crystal	symmetry	system	method	calculated energy band gap [eV]
Zr3TiSe	Pm-3m	-	PBEsol	0.00
Os-Rh compound Os4Rh5	I4/mmm	cell parameters taken from Os4Pt5	LDA (VWN)	0.00